TiNb6Au [Amm2] by r²SCAN -> absorptive part of the interband relative permittivity at 0.5 eV 122, absorptive part of the interband relative permittivity at 0.75 eV 75, absorptive part of the interband relative permittivity at 1 eV 57, absorptive part of the interband relative permittivity at 1.25 eV 48, absorptive part of the interband relative permittivity at 1.5 eV 35, absorptive part of the interband relative permittivity at 2 eV 26
orthorhombic SnCrAuSe3 [No. 63] by r²SCAN -> Js 0.25 T, spin polarization of the density of states at the Fermi level 74 %
monoclinic CdPbCl4 [No. 12] by r2SCAN+rVV10 -> V/N 27 Å^3/atom
tetragonal Ga4Mn5V [No. 123] by r²SCAN -> E_form -0.2 eV atom⁻¹
CsAgSrBr4 [P21/m] by r2SCAN+rVV10 -> principal component of the electric field gradient at the cesium site -5.68 ×10²¹ V/m², η of the EFG at Cs 0.08, unsigned quadrupole coupling constant (QCC) of Cs 0.471 MHz, highest ν_NQR(Cs) 0.101 MHz, principal component of the electric field gradient at the silver site -3.21 ×10²¹ V/m², η of the EFG at Ag 0.49
tetragonal PdTiZr2N [No. 123] by r²SCAN -> wavelength of the dip in reflectivity 530 nm, reflectivity at the dip wavelength 47 %
CoScCl6 [C2] by r2SCAN+U+rVV10 -> V/N 23 Å^3/atom
monoclinic CdK2PH [No. 11] by r2SCAN shifted to the HSE06 gap -> refractive index at 589 nm in a direction 52° from the a axis 2.42, principal refractive index at 589 nm (axis inclined 34° to c) 2.65, refractive index for 589 nm light polarised parallel to the b-axis 2.90